Calculated properties

LaRuRhAs2 [I-4m2] | DFT-PBEsol | density of states within about 0.4 eV of the Fermi level 0.597 states/eV per atom
Sc5TiAs6 [C2/m] | DFT-r2SCAN | volume 19.9 Å³/atom
stannite Cu2CdSnSe4, Rh incorporated on the Sn sublattice, substitution level 1/4 | DFT-r2SCAN | lattice constant a 5.829 Å | lattice constant c 11.31 Å | mean distance from the doped site to its 4 nearest neighbours 2.391 Å | change in volume per atom -2.157 %
Ag2InNiF8 [P2/m] | DFT-HSE06 | largest spin moment on one atom 1.708 μB
Mo2V2S7Te [P3m1], neutral Te on the S site (site 6 of 7), calculated in a cell of 36 atoms | r2SCAN+D3(BJ) | mean outward shift of the defect site's first shell of neighbours 0.146 Å | largest shift of a host atom 0.170 Å
FeRhCo2 [I-4m2], (100) surface, 3.6 Å thick layer | DFT-r2SCAN | density of states within about 0.2 eV of the Fermi level 0.621 states/eV per atom | spin polarisation near the Fermi level -53.51 % | largest spin moment on one atom 3.358 μB
Au4InSb [P2/c] | DFT-PBEsol | lattice constant a 7.102 Å | lattice constant b 6.494 Å | lattice constant c 5.537 Å
WPd3Cu2 [P4/mmm], (110) surface, 5.9 Å thick layer | r2SCAN+SOC | work function 4.76 eV